[r²SCANh] InCrNbO₇ [P3̄, trigonal]: computed band gap = 3.2 eV
[r2SCAN meta-GGA] GaAsO₄ [I4̄, tetragonal]: computed band gap = 4.4 eV
[HSE06 hybrid DFT] Ag14Sb12O37 [R3]: computed band gap = 1.2 eV
[r²SCAN+rVV10] Bi₂Mg₄Al₈Te₁₃ [I4̄, tetragonal]: computed band gap = 2.2 eV
[r²SCAN+rVV10] VGaGe [Fdd2, orthorhombic]: computed band gap = 0.0 eV
[r²SCAN+rVV10] Cs₁₂Bi₃CuO₁₁ [P1, triclinic]: computed band gap = 1.5 eV
[r2SCAN meta-GGA] Ni₄Ga₂Ge₅ [R3m, rhombohedral]: computed band gap = 0.0 eV
[HSE06 hybrid DFT] X1-Gd₂SiO₅: computed band gap = 6.5 eV; vs measured: band gap 5.95 eV (monoclinic, single crystal)
[HSE06 hybrid DFT] Mg9PdSi10P20 [I-4]: computed band gap = 1.2 eV
[r²SCAN+rVV10] BeAl₂SnP₄ [I4̄, tetragonal]: computed band gap = 1.4 eV
[HSEsol] Sr₇HgSc₁₆Se₃₂ [C2/m, monoclinic]: computed band gap = 1.3 eV
[DFT (PBEsol)] Rh₅Pd₂ [R3̄m, rhombohedral]: computed band gap = 0.0 eV
[HSE06 hybrid DFT] AlGeSe [R-3m]: computed band gap = 1.4 eV
[r2SCAN meta-GGA] RhBe [Pm3̄m, cubic]: computed band gap = 0.0 eV
[r2SCAN meta-GGA] Ta₂Re [I4/mmm, tetragonal]: computed band gap = 0.0 eV
[r²SCANh] Ag₈Cu₇Al₁₆RhS₃₂ [P4̄2m, tetragonal]: computed band gap = 1.8 eV
[r²SCAN+rVV10] Mo₃Se₂S₂₀ [P1, triclinic]: computed band gap = 1.7 eV
[r²SCAN+rVV10] MnZn₇In₁₅Sn₈BiSb₃₂ [P1, triclinic]: computed band gap = 0.0 eV
[r2SCAN meta-GGA] Hf₃Zr₄TaC₄N₄ [I4/mmm, tetragonal]: computed band gap = 0.0 eV
[HSE06 hybrid DFT] Ac₂MgHfSe₆ [P2₁/c, monoclinic]: computed band gap = 2.4 eV
[HSE06 hybrid DFT] CuIn31P31At [Cm]: computed band gap = 1.1 eV
[HSE06 hybrid DFT] NbMnSi [P6̄2m, hexagonal]: computed band gap = 0.0 eV
[PBE0] Ba23Sr6BeO30 [P1]: computed band gap = 4.4 eV
[r2SCAN meta-GGA] PtAu₂ [P3̄m1, trigonal]: computed band gap = 0.0 eV
[HSE06 hybrid DFT] BaCa₇Mn₁₅BeP₁₆ [P3m1, trigonal]: computed band gap = 0.8 eV
[G0W0 with spin-orbit coupling] ZnTa₂O₆ [P3̄1m, trigonal]: computed band gap = 5.1 eV; vs measured: ZnTa2O6 (Pbcn): band gap 4.36 eV
[r2SCAN meta-GGA] LuScMg₄Rh₄ [Amm2, orthorhombic]: computed band gap = 0.0 eV
[r2SCAN meta-GGA] ScRe4N3 [P-6m2]: computed band gap = 0.0 eV
[r²SCANh] LiSrAs [Pnma, orthorhombic]: computed band gap = 1.9 eV
[r2SCAN meta-GGA] Zr₂Sn [Pnma, orthorhombic]: computed band gap = 0.0 eV
[r2SCAN meta-GGA] SrAgTiTaO₆ [P2₁, monoclinic], spin polarization neglected: computed band gap = 2.5 eV
[HSE06 hybrid DFT] LiGdHg₂₂Cd₈S₃₂ [P4̄2m, tetragonal]: computed band gap = 1.1 eV